DFT results

LAK on r2SCAN geometries gives an O atom (bonded to 3 In and 1 Zn at 2.00 to 2.61 Å) in amorphous In-Ga-Zn-O (In:Ga:Zn = 2:1:2) (defect-free, quenched sample 3) (remark: such values missed their lab check; a learned potential made the glass) a C_Q (e²qQ/h) of ¹⁷O of 2.96 MHz. LAK on r2SCAN geometries gives an O atom (bonded to 3 In and 1 Zn; 3.19 Å from the defect) at interstitial H (charge +1; as a hydroxyl; nearest metals Ga at 2.5 Å, In at 2.5 Å, In at 2.6 Å, Ga at 2.7 Å and In at 2.8 Å) in amorphous In-Ga-Zn oxide (In:Ga:Zn = 4:2:3) (remark: such values missed their lab check; a learned potential made the glass) a C_Q (e²qQ/h) of ¹⁷O of 2.73 MHz. HSE06 on r2SCAN geometries predicts that an O atom (bonded to 1 In and 3 Zn; 3.34 Å from the defect) at an O vacancy (charge +2; the missing O was bonded to 2 In and 1 Zn; nearest metals In at 2.2 Å, In at 2.4 Å, Zn at 2.6 Å, Zn at 3.7 Å and Zn at 3.7 Å) in amorphous InGaZnO4 with a low mass density of 5.53 g cm⁻³ (remark: such values missed their lab check; a learned potential made the glass; the sign means little, as η is near 1) has a C_Q (e²qQ/h) of ¹⁷O of -2.91 MHz. r2SCAN predicts that an O atom (bonded to 3 Zn; to 4 Zn without the defect; 3.25 Å from the defect) at an O vacancy (charge 0; the missing O was bonded to 1 Ga and 2 Zn; nearest metals Ga at 1.5 Å, Zn at 1.7 Å, Zn at 1.7 Å, Zn at 3.4 Å and Zn at 3.4 Å) in amorphous In-Ga-Zn oxide (In:Ga:Zn = 1:1:4) (remark: such values missed their lab check; a learned potential made the glass) has a C_Q (e²qQ/h) of ¹⁷O of 4.17 MHz and a quadrupole asymmetry parameter η of 0.67. r2SCAN gives an O atom (bonded to 4 In at 2.13 to 2.23 Å) in amorphous In-Ga-Zn-O (In:Ga:Zn = 2:2:1) (defect-free, quenched sample 5) (remark: such values missed their lab check; a learned potential made the glass) a C_Q (e²qQ/h) of ¹⁷O of 2.58 MHz and a quadrupole asymmetry parameter η of 0.86. LAK on r2SCAN geometries gives an O atom (bonded to 2 In and 1 Ga; 3.78 Å from the defect) at interstitial H (charge -1; as a hydroxyl; nearest metals Ga at 2.4 Å, In at 2.5 Å, Ga at 2.8 Å, Ga at 2.9 Å and In at 3.0 Å) in amorphous In-Ga-Zn-O (In:Ga:Zn = 1:2:1) (remark: such values missed their lab check; a learned potential made the glass; it may ionize in a larger cell; metals trap two of the electrons, and in HSE06 such forms are almost never as stable as charge +1; includes a lasting rearrangement of the glass) a C_Q (e²qQ/h) of ¹⁷O of 4.66 MHz. r2SCAN gives an O atom (bonded to 1 In and 3 Zn at 1.95 to 2.11 Å) in a-In-Zn-O (cation ratio In:Zn = 1:1) (defect-free, quenched sample 3) (remark: such values missed their lab check; a learned potential made the glass) a C_Q (e²qQ/h) of ¹⁷O of 2.88 MHz and a quadrupole asymmetry parameter η of 0.36. LAK on r2SCAN geometries gives an O atom (neighbours Ga at 1.90 Å (which has 5 O), Ga at 1.91 Å (3 O), Zn at 1.95 Å (4 O); 2.38 Å from the defect) at an O vacancy holding one H (charge -1; as H on metal; the missing O was bonded to 2 Ga and 1 Zn; nearest metals Ga at 1.4 Å, Zn at 1.5 Å, Ga at 2.1 Å, Zn at 3.1 Å and Ga at 3.3 Å) in amorphous Ga-Zn oxide (Ga:Zn = 2:1) (remark: such values missed their lab check; a learned potential made the glass; metals trap two of the electrons, and in HSE06 such forms are almost never as stable as charge +1) a C_Q (e²qQ/h) of ¹⁷O of 5.77 MHz and a quadrupole asymmetry parameter η of 0.09. LAK on r2SCAN geometries predicts that an O atom (bonded to 1 In and 2 Ga; 2.48 Å from the defect) at an O vacancy holding two H (charge 0; as two H on metals; the missing O was bonded to 3 Ga; nearest metals Ga at 2.0 Å, Ga at 2.0 Å, Ga at 2.5 Å, Ga at 3.2 Å and Ga at 3.6 Å) in a-In-Ga-O (cation ratio In:Ga = 1:5) (remark: such values missed their lab check; a learned potential made the glass) has a C_Q (e²qQ/h) of ¹⁷O of 3.70 MHz. LAK on r2SCAN geometries gives an O atom (bonded to 3 In; 2.49 Å from the defect) at interstitial H (charge -1; as a hydroxyl; nearest metals In at 2.5 Å, In at 2.5 Å, In at 2.6 Å, In at 2.8 Å and In at 2.8 Å) in amorphous-phase In2O3 (remark: such values missed their lab check; a learned potential made the glass; it may ionize in a larger cell; metals trap two of the electrons, and in HSE06 such forms are almost never as stable as charge +1; includes a lasting rearrangement of the glass) a C_Q (e²qQ/h) of ¹⁷O of 3.43 MHz. LAK on r2SCAN geometries gives an O atom (bonded to 3 In and 1 Zn; 1.91 Å from the defect) at interstitial H (charge -1; as a hydroxyl; nearest metals In at 2.3 Å, In at 2.4 Å, In at 2.4 Å, In at 2.8 Å and In at 2.9 Å) in amorphous In-Ga-Zn-O (In:Ga:Zn = 3:1:2) (remark: such values missed their lab check; a learned potential made the glass; it may ionize in a larger cell; metals trap two of the electrons, and in HSE06 such forms are almost never as stable as charge +1) a C_Q (e²qQ/h) of ¹⁷O of 2.78 MHz. r2SCAN gives an O atom (bonded to 3 In; to 4 In without the defect; 2.69 Å from the defect) at an O vacancy holding one H (charge -1; as H on metal; the missing O was bonded to 3 In; nearest metals In at 1.6 Å, In at 2.1 Å, Ga at 3.1 Å, In at 3.5 Å and In at 3.6 Å) in a-In-Ga-O (cation ratio In:Ga = 1:1) (remark: such values missed their lab check; a learned potential made the glass; it may ionize in a larger cell; metals trap two of the electrons, and in HSE06 such forms are almost never as stable as charge +1) a C_Q (e²qQ/h) of ¹⁷O of 4.55 MHz and a quadrupole asymmetry parameter η of 0.31. HSE06 on r2SCAN geometries gives an O atom (bonded to 4 In; 3.43 Å from the defect) at an O vacancy (charge +2; the missing O was bonded to 2 In and 1 Ga; nearest metals In at 2.5 Å, In at 2.6 Å, Ga at 2.9 Å, Ga at 3.1 Å and In at 3.5 Å) in a-In-Ga-O (cation ratio In:Ga = 3:1) (remark: such values missed their lab check; a learned potential made the glass) a C_Q (e²qQ/h) of ¹⁷O of -4.03 MHz. HSE06 on r2SCAN geometries predicts that an O atom (bonded to 1 In and 3 Zn; 3.39 Å from the defect) at an O vacancy holding two H (charge +2; as one H on metal and a hydroxyl; the missing O was bonded to 3 In and 1 Zn; nearest metals Zn at 2.1 Å, In at 2.1 Å, In at 2.2 Å, In at 2.7 Å and Zn at 2.8 Å) in a-In-Zn-O (cation ratio In:Zn = 1:3) (remark: such values missed their lab check; a learned potential made the glass) has a C_Q (e²qQ/h) of ¹⁷O of 2.23 MHz. LAK on r2SCAN geometries predicts that an O atom (bonded to 3 In; 3.99 Å from the defect) at interstitial H (charge -1; as a hydroxyl; nearest metals In at 2.3 Å, Zn at 2.3 Å, In at 2.4 Å, In at 2.5 Å and In at 2.9 Å) in a-In-Zn-O (cation ratio In:Zn = 2:1) (remark: such values missed their lab check; a learned potential made the glass; it may ionize in a larger cell; metals trap two of the electrons, and in HSE06 such forms are almost never as stable as charge +1; includes a lasting rearrangement of the glass) has a C_Q (e²qQ/h) of ¹⁷O of 3.72 MHz. r2SCAN with semicore states predicts that an O atom (bonded to 2 In and 1 Ga at 1.87 to 2.23 Å) in amorphous In-Ga-Zn-O (In:Ga:Zn = 2:1:1) (defect-free, quenched sample 1) (remark: such values missed their lab check; a learned potential made the glass) has a C_Q (e²qQ/h) of ¹⁷O of 4.20 MHz. LAK on r2SCAN geometries predicts that an O atom (bonded to 2 In and 1 Zn; 3.98 Å from the defect) at an O vacancy holding one H (charge +1; as H on metal; the missing O was bonded to 4 In; nearest metals In at 2.0 Å, In at 2.3 Å, In at 2.6 Å, In at 2.6 Å and In at 3.5 Å) in amorphous In-Ga-Zn oxide (In:Ga:Zn = 4:1:1) (remark: such values missed their lab check; a learned potential made the glass) has a C_Q (e²qQ/h) of ¹⁷O of 5.38 MHz. r2SCAN with semicore states predicts that an O atom (bonded to 2 Ga and 1 Zn at 1.83 to 1.97 Å) in amorphous Ga-Zn oxide (Ga:Zn = 1:5) (defect-free, quenched sample 2) (remark: such values missed their lab check; a learned potential made the glass) has a C_Q (e²qQ/h) of ¹⁷O of 5.32 MHz. r2SCAN gives an O atom (bonded to 1 In and 2 Zn; 3.68 Å from the defect) at an O vacancy (charge 0; the missing O was bonded to 1 Ga and 2 Zn; nearest metals Ga at 1.5 Å, Zn at 1.6 Å, Zn at 2.0 Å, Zn at 3.5 Å and Zn at 3.6 Å) in amorphous In-Ga-Zn-O (In:Ga:Zn = 1:1:2) (remark: such values missed their lab check; a learned potential made the glass) a C_Q (e²qQ/h) of ¹⁷O of 2.55 MHz and a quadrupole asymmetry parameter η of 0.62. LAK on r2SCAN geometries gives an O atom (bonded to 3 Ga at 1.85 to 1.93 Å) (the lower in coupling of 2 such) in amorphous Ga2O3 (defect-free, quenched sample 3) (remark: such values missed their lab check; a learned potential made the glass) a C_Q (e²qQ/h) of ¹⁷O of 5.19 MHz. LAK on r2SCAN geometries predicts that an O atom (bonded to 1 In and 3 Zn; 3.47 Å from the defect) at an O vacancy holding two H (charge +2; as one H on metal and a hydroxyl; the missing O was bonded to 2 In and 1 Ga; nearest metals Ga at 1.7 Å, In at 2.1 Å, Zn at 3.2 Å, In at 3.3 Å and Zn at 3.4 Å) in amorphous In-Ga-Zn oxide (In:Ga:Zn = 5:1:6) (remark: such values missed their lab check; a learned potential made the glass) has a C_Q (e²qQ/h) of ¹⁷O of 2.66 MHz. r2SCAN gives an O atom (bonded to 1 In and 3 Zn; 2.65 Å from the defect) at interstitial H (charge -1; as H on metal; nearest metals In at 1.9 Å, In at 1.9 Å, Ga at 2.7 Å, Zn at 3.0 Å and Zn at 3.0 Å) in amorphous In-Ga-Zn-O (In:Ga:Zn = 3:1:1) (remark: such values missed their lab check; a learned potential made the glass; usually not the lowest form at this charge; includes a lasting rearrangement of the glass) a C_Q (e²qQ/h) of ¹⁷O of 2.75 MHz and a quadrupole asymmetry parameter η of 0.70. r2SCAN predicts that an O atom (bonded to 1 Ga and 3 Zn at 1.91 to 1.98 Å) in amorphous In-Ga-Zn-O (In:Ga:Zn = 1:3:6) (defect-free, quenched sample 3) (remark: such values missed their lab check; a learned potential made the glass; the sign means little, as η is near 1) has a C_Q (e²qQ/h) of ¹⁷O of 1.81 MHz and a quadrupole asymmetry parameter η of 0.91. r2SCAN gives an O atom (bonded to 2 Ga and 1 Zn at 1.83 to 2.01 Å) in a-Ga-Zn-O (cation ratio Ga:Zn = 1:1) (defect-free, quenched sample 2) (remark: such values missed their lab check; a learned potential made the glass) a C_Q (e²qQ/h) of ¹⁷O of 6.10 MHz and a quadrupole asymmetry parameter η of 0.72.